## trigonal CoBr2 (cobalt(II) bromide) [P-3m1, no. 164], (10-11)-oriented surface, top layer half a layer of Co, then Br, from the bulk band edges
r2SCAN+U+rVV10 results
ionization potential (IP): 7.53 eV

## orthorhombic SnTe (tin telluride) [Pnma, no. 62], (001)-oriented surface, top layer Sn, then Te
r2SCAN+rVV10 results
surface energy: 0.34 J m⁻²

## cation-ordered rock salt lithium orthoniobate, H_i
DD-RSH-CAM results
zero-phonon line for hole capture in charge state 0: 5.63 eV
dFC (hole capture, initial charge state 0): 1.48 eV
peak emission energy Eem for hole capture at charge 0 (if radiative): 4.15 eV
emission bandwidth at 300 K for hole capture by a center of charge 0: 0.84 eV

## hexagonal HfTe [P-6m2, no. 187]
r2SCAN results
Hf–Te nearest-neighbor distance: 2.90 angstrom

## orthorhombic Al2Ga2As2O9 [Pbam, no. 55], Si_Ga, growth conditions giving the lowest defect formation energy
r2SCAN with HSE06 band edges results
E_form (EF at midgap): 0.61 eV

## trigonal Ga2Ca2O2Se3 [P-3m1, no. 164]
r2SCAN+rVV10 results
energy cost of exfoliation per unit area (ΔE_exf): 15.4 meV/Å^2
exfoliation energy E_exf: 22 meV/atom
ionisation energy I of the free-standing layer: 4.08 eV
1L electron affinity: 3.61 eV
monolayer thickness excluding van der Waals radii: 11.49 angstrom

## tetragonal Cr2EuAs2(101) [I4/mmm, no. 139], top layer As, then Cr
r2SCAN results
isotropic surface stress f (tensile positive): 0.4 N/m

## YFe2O4 [R-3m], (10-110) surface, ending in O over Fe (out of FeO), O, O (out of FeO), Y, FeO and O
r2SCAN results
work function: 4.41 eV